DFT results

(110) tetragonal CuNiV2 surface (space group No. 123), 3.5 Å slab by HSE06 => theoretical energy band gap 0.00 eV
(100) tetragonal AgLiMoO4 surface (space group No. 82), 12.6 Å slab by HSE06 => theoretical smallest direct gap 4.511 eV
tetragonal Ba2Pd4ScSn3 (space group No. 115), neutral scandium on the palladium site (site 3 of 3), supercell size: 30 atoms by HSE06 => density of states within about 0.4 eV of the Fermi energy 0.480 states/eV per atom
(110) tetragonal AgMgY2 surface (space group No. 123), 7.8 Å slab by HSE06 (remark: doubtful: it includes the strain energy of another functional's geometry) => surface energy 1.05 J/m^2
rhombohedral BiI6NaTl2 (space group No. 146) by r2SCAN => unit cell dimension a 8.506 Å, lattice parameter c 21.21 Å
tetragonal CsK2Na4RbSe4 (space group No. 107) by PET-OMat-S (machine-learned potential) => transverse acoustic velocity v_T in polycrystalline form 1.759 km/s, θ_D from elastic constants 184.2 K
ZrSSe (space group Cmc21) by rVV10 => V/N 24.8 Å³/atom
monoclinic AsGa4P3 (space group No. 6), neutral phosphorus-site vacancy (site 4 of 6), 32-atom simulation cell, with respect to the elemental phases by SevenNet-l3i5 (machine-learned potential) => defect formation energy 2.69 eV
LaCoNiAs2 (space group I-4m2) by PBEsol => bulk elastic modulus 113 GPa
tetragonal TiAl (titanium monoaluminide) (space group No. 141), (001) surface plane, 8.7 Å slab by PBEsol => surface energy 1.82 J/m^2
LaIr2GeSi (space group I4mm), (100) surface, 16.5 Å film by r2SCAN => surface energy 1.61 J/m^2
ZnBi2F8 (space group C2/m) by PBEsol => transverse acoustic velocity v_T in polycrystalline form 1.963 km/s, θ_D from elastic constants 269.6 K
orthorhombic RuTa5 (space group No. 65) by vdW-DF2 (remark: doubtful: it includes the strain energy of another functional's geometry) => ΔE_f -0.11 eV/atom
monoclinic Ga4In5Zn (space group No. 12) by HSE06 (remark: doubtful: it includes the strain energy of another functional's geometry) => ΔE_f 0.06 eV/atom
NiBi4 (space group P4/nbm), (100) surface, 6.5 Å film by PBEsol => density of states within about 0.2 eV of the Fermi energy 0.622 states/eV per atom
trigonal Cd7S5Se3Zn (space group No. 156), neutral cadmium-site vacancy (site 3 of 7), supercell size: 48 atoms by PBEsol (remark: doubtful: the moment doesn't fit the electron count, so bands are partly filled on this k-mesh) => net magnetic moment of the simulation cell (spin only) 0.690 μB, largest atomic spin magnetic moment 0.100 μB